Computed values

Within r²SCAN+D3(BJ), silicon monophosphide (SiP) (R3m, no. 160) (at 2 GPa) is found to have a unit cell dimension a of 3.483 angstrom, a c-axis length of 21.98 angstrom, a density of 2.549 g cm⁻³, a mean nearest-neighbour (NN) spacing of 2.243 angstrom, a minimum first-shell distance around P of 2.242 angstrom and a maximum first-shell P–neighbour separation r_max of 2.243 angstrom. Measurements on SiP (Cmc21) at ambient pressure find a density of 2.4 g/cm³ (powder).
TiTa4Mo (C2/m) (-1.5% uniaxial strain along [100]) was studied in r²SCAN, where its unit cell dimension a equals 10.14 angstrom, its lattice constant b equals 3.247 angstrom, its c-axis length equals 6.647 angstrom, its density equals 13.85 g cm⁻³, its mean nearest-neighbour (NN) spacing equals 2.772 angstrom and its minimum first-shell distance around Mo equals 2.715 angstrom.
Within r²SCAN, Nb4B2SnS (P-6m2) is found to have a unit cell dimension a of 3.339 angstrom, a c-axis length of 12.71 angstrom, a density of 7.363 g cm⁻³ and a mean nearest-neighbour (NN) spacing of 2.387 angstrom.
Within r²SCAN, MgN2Sc4Ti2Zn (I4/mmm, no. 139) is found to have a unit cell dimension a of 6.251 angstrom, a c-axis length of 8.360 angstrom, a density of 3.998 g cm⁻³ and a mean nearest-neighbour (NN) spacing of 2.328 angstrom.
La2PSb (R-3m) was studied in r²SCAN, where its unit cell dimension a equals 4.447 angstrom, its c-axis length equals 22.02 angstrom, its density equals 5.686 g cm⁻³, its mean nearest-neighbour (NN) spacing equals 3.116 angstrom and its avg. distance from P to its 6 NNs equals 3.073 angstrom.
ordered In0.5Al1.5O3 (Cm, no. 8) was studied in HSE, where its unit cell dimension a equals 12.26 angstrom, its lattice constant b equals 3.036 angstrom, its c-axis length equals 5.800 angstrom, its density equals 4.605 g cm⁻³, its mean nearest-neighbour (NN) spacing equals 1.814 angstrom and its conventional unit cell angle β equals 102.8 °.
AsBiSb2Y4 (Cmmm, no. 65) (-2.4% biaxial strain in the (001) plane) was studied in r²SCAN, where its unit cell dimension a equals 8.500 angstrom, its lattice constant b equals 11.99 angstrom, its c-axis length equals 4.401 angstrom, its density equals 6.538 g cm⁻³, its mean nearest-neighbour (NN) spacing equals 2.969 angstrom and its minimum first-shell distance around Bi equals 3.095 angstrom.
I3KSr (Cmcm, no. 63) (at 2 GPa) was studied in r²SCAN, where its unit cell dimension a equals 4.607 angstrom, its lattice constant b equals 14.77 angstrom, its c-axis length equals 11.73 angstrom, its density equals 4.223 g cm⁻³, its mean nearest-neighbour (NN) spacing equals 3.245 angstrom and its minimum first-shell distance around Sr equals 3.176 angstrom.